DFT results

According to HSE06 ΔSCF on r²SCAN+rVV10 geometries, a surface Zn atom (bonded to 4 O; 1.2 Å below the adsorbate-free surface's top heavy atom; one of 2 alike) beside the adsorbed product of the step O-H* + O-InMe2* → (O)2InMe* + CH4 (earlier: InMe3 binds at O-H and loses Me as CH4) on hydroxylated (0001) slab of wurtzite ZnO (bridging OH: 5.6 nm⁻²) (coverage 0.92 per nm²) (remark: its lab check passed, but had no case like this; the slab has an unscreened polarization field; the slab's own field lowers the top's lines by roughly 0.2 eV against the substrate's; its calibration, in a metal, may not carry over; the product may have lower forms) has a Zn 2p3/2 core ionization energy (relative to the vacuum level of the surface with no adsorbate, calibrated using one experimental peak) of 1024.60 eV. At the RPBE ΔSCF on r²SCAN+rVV10 geometries level, a Zn atom (in C2H5Zn; bonded to C, and to 3 Co of the surface) of the adsorbed product of the step ZnEt2 → ZnEt* + Et* on clean (0001) surface of cobalt (coverage 1.19 per nm²) (remark: its lab check passed, but had no case like this; its calibration, in a metal, may not carry over; the product may have lower forms) shows a Zn 2p3/2 core-level binding energy (CLBE, Fermi-level reference, aligned to one measured peak) of 1021.13 eV.